Simulation summary

Crystal & System & Functional & Remark & Result \\
\hline
GaN/Si$_3$N$_4$ heterostructure formed on the polar surfaces of GaN & N vacancy (charge +1; 3.4 Å into the amorphous Si3N4 from the interface at the Ga face (0001) of GaN; nearest its centre are Si at 1.6 Å, Si at 1.6 Å and Si at 2.2 Å) in a stack & PBEsol on HSE06 geometries & atoms' shifts narrowly missed their lab check; one small model of the interface & initial-state N 1s binding-energy shift caused by the defect (one atom 2.7 Å from the defect's centre, the highest in value of 4 sorts there) 0.98 eV; initial-state N 1s binding-energy shift caused by the defect (one atom 2.8 Å from the defect's centre, the lower in value of 2 sorts there) 0.35 eV; initial-state N 1s binding-energy shift caused by the defect (one atom 2.8 Å from the defect's centre, the higher in value of 2 sorts there) 0.44 eV; initial-state N 1s binding-energy shift caused by the defect (one atom 2.9 Å from the defect's centre) 0.48 eV; initial-state N 1s binding-energy shift caused by the defect (one atom 3.0 Å from the defect's centre) 0.29 eV; initial-state N 1s binding-energy shift caused by the defect (one atom 3.2 Å from the defect's centre) 0.80 eV \\
Si(001)–Si$_4$O$_5$N$_2$ interface & N vacancy (charge 0; spin moment 1 μB; 3.0 Å into the amorphous Si4O5N2 from the interface; nearest its centre are O at 0.2 Å, Si at 1.6 Å and Si at 1.8 Å) in a stack & PBEsol on HSE06 geometries & atoms' shifts narrowly missed their lab check; one small model of the interface; atoms move off their sites & initial-state N 1s binding-energy shift caused by the defect (one atom 2.8 Å from the defect's centre) -0.20 eV; initial-state O 1s binding-energy shift caused by the defect (mean over 2 atoms 2.8 Å from the defect's centre) -0.05 eV; initial-state Si 2p binding-energy shift caused by the defect (one atom 2.9 Å from the defect's centre) 0.05 eV; initial-state O 1s binding-energy shift caused by the defect (one atom 3.0 Å from the defect's centre) 0.10 eV; initial-state Si 2p binding-energy shift caused by the defect (one atom 3.0 Å from the defect's centre) 0.40 eV; initial-state N 1s binding-energy shift caused by the defect (one atom 3.1 Å from the defect's centre) 0.12 eV \\